crystal	space group	case	theory	remark	result
diamond-cubic Ge	Fd-3m	Sn-H pair (Sn_Ge–H_i), at the measured lattice, charge -1, C3v symmetry, local vibrational mode: the highest of 2, mainly a stretch of Ge-H	r2SCAN meta-GGA	the cell may be too small	isotope shift of the harmonic wavenumber (D in place of the defect's H) -413.1 cm-1; harmonic H/D wavenumber ratio (D in place of the defect's H) 1.409
wurtzite BeO	P63mc	B on Be's site next to B on Be's site, charge -2, C1 symmetry, local vibrational mode: the highest of 2, shared by the defect's B and B	r2SCAN meta-GGA	its lab check passed, but had no case like this	isotope shift of the harmonic wavenumber (¹⁰B in place of ¹¹B at both of the defect's B) 61.4 cm-1; isotope shift of the harmonic wavenumber (¹⁸O in place of ¹⁶O at an O 1.39 Å from the defect's B) -5.2 cm-1
monoclinic ZrO2	P21/c	N-Sr pair (NO–SrZr), charge +3, at a 3-fold site of O, C1 symmetry, local vibrational mode: the 2nd highest of 2, an asymmetric O-N-O stretch	r2SCAN meta-GGA	its lab check passed, but had no case like this	isotope shift of the harmonic wavenumber (¹⁵N in place of ¹⁴N at the defect's N) -24.3 cm-1; isotope shift of the harmonic wavenumber (¹⁸O in place of ¹⁶O at an O 1.27 Å from the defect's N) -21.6 cm-1
BN	F-43m	interstitial N (N_i), charge 0, D2 but nearly D2d symmetry, local vibrational mode: the highest of 2, mainly a stretch of N-N	r2SCAN meta-GGA	-	isotope shift of the harmonic wavenumber (¹⁵N in place of ¹⁴N at the defect's N) -28.1 cm-1; isotope shift of the harmonic wavenumber (¹⁵N in place of ¹⁴N at an N 1.27 Å from the defect's N) -28.0 cm-1
wurtzite GaN	-	Al-N pair (Al_Ga–N_i), charge 0, C1 symmetry, local vibrational mode: the 4th highest of 6, in a phonon gap	r2SCAN meta-GGA	its lab check passed, but had no case like this	isotope shift of the harmonic wavenumber (¹⁵N in place of ¹⁴N at an N 1.37 Å from the defect's N) -5.3 cm-1
monoclinic HfO2	P21/c	Ca-N pair (CaHf–NO), charge +3, at a 3-fold site of O, C1 symmetry, local vibrational mode: the highest of 2	r2SCAN meta-GGA	its lab check passed, but had no case like this; the structure may be metastable in r2SCAN	isotope shift of the harmonic wavenumber (¹⁵N in place of ¹⁴N at the defect's N) -22.1 cm-1
2H-WSe2	-	Cl-vacancy pair (ClSe–VSe), 2H polytype, at the measured lattice, charge +1, C3v symmetry, local vibrational mode: the only one	r2SCAN meta-GGA	may lie within the host's longitudinal optical band	isotope shift of the harmonic wavenumber (³⁷Cl in place of ³⁵Cl at the defect's Cl) -4.5 cm-1
ZrSiO4	I41/amd	N-P pair (NO–PSi), charge -2, Cs symmetry, local vibrational mode: the 3rd highest of 3, in a phonon gap	r2SCAN meta-GGA	its lab check passed, but had no case like this	isotope shift of the harmonic wavenumber (¹⁵N in place of ¹⁴N at the defect's N) -7.3 cm-1; isotope shift of the harmonic wavenumber (¹⁸O in place of ¹⁶O at an O 2.56 Å from the defect's N) -17.5 cm-1
hexagonal La2O3	P-3m1	F-Si pair (FO–SiLa), charge 0, at a 4-fold site of O, C1 but nearly Cs symmetry, local vibrational mode: the highest of 2	r2SCAN meta-GGA	its lab check passed, but had no case like this	isotope shift of the harmonic wavenumber (³⁰Si in place of ²⁸Si at the defect's Si) -6.2 cm-1
alpha-quartz SiO2	P3221	C-Cu pair (C_Si–Cu_i), charge 0, C1 symmetry, local vibrational mode: the 2nd highest of 3, mainly a stretch of O-C	r2SCAN meta-GGA	its lab check passed, but had no case like this	isotope shift of the harmonic wavenumber (¹³C in place of ¹²C at the defect's C) -26.6 cm-1; isotope shift of the harmonic wavenumber (¹⁸O in place of ¹⁶O at an O 1.29 Å from the defect's C) -33.3 cm-1
MgO	Fm-3m	N on O's site next to interstitial H, charge +1, Cs but nearly C3v symmetry, local vibrational mode: the highest of 3, mainly a stretch of N-H	r2SCAN meta-GGA	-	isotope shift of the harmonic wavenumber (D in place of the defect's H) -889.3 cm-1; harmonic H/D wavenumber ratio (D in place of the defect's H) 1.367; isotope shift of the harmonic wavenumber (¹⁵N in place of ¹⁴N at the defect's N) -7.5 cm-1
HfZrO4	Pc	C on O's site next to La on Hf's site, polar orthorhombic phase, Hf and Zr in alternate (001) planes, charge -1, at a 4-fold site of O, C1 symmetry, local vibrational mode: the only one, an asymmetric Zr-C-Hf stretch	r2SCAN meta-GGA	its lab check passed, but had no case like this	isotope shift of the harmonic wavenumber (¹³C in place of ¹²C at the defect's C) -28.2 cm-1
2H-AlN	-	B-vacancy pair (BAl–VN), charge +3, Cs symmetry, local vibrational mode: the highest of 2	r2SCAN meta-GGA	-	isotope shift of the harmonic wavenumber (¹⁰B in place of ¹¹B at the defect's B) 28.7 cm-1
cassiterite (SnO2)	-	N-Sb pair (NO–SbSn), charge 0, Cs symmetry, local vibrational mode: the only one	r2SCAN meta-GGA	its lab check passed, but had no case like this	isotope shift of the harmonic wavenumber (¹⁵N in place of ¹⁴N at the defect's N) -24.7 cm-1; isotope shift of the harmonic wavenumber (¹⁸O in place of ¹⁶O at a nearby O) -3.1 cm-1
ZB GaAs	-	N interstitial (N_i), charge -1, Cs symmetry, local vibrational mode: the 2nd highest of 3	r2SCAN meta-GGA	-	isotope shift of the harmonic wavenumber (¹⁵N in place of ¹⁴N at the defect's N) -18.6 cm-1
theta-Al2O3	C2/m	vacancy-H pair (V_Al–H_i), charge -1, Cs symmetry, local vibrational mode: the only one, mainly a stretch of O-H	r2SCAN meta-GGA	-	isotope shift of the harmonic wavenumber (D in place of the defect's H) -988.9 cm-1; harmonic H/D wavenumber ratio (D in place of the defect's H) 1.374; isotope shift of the harmonic wavenumber (¹⁸O in place of ¹⁶O at an O 0.97 Å from the defect's H) -11.6 cm-1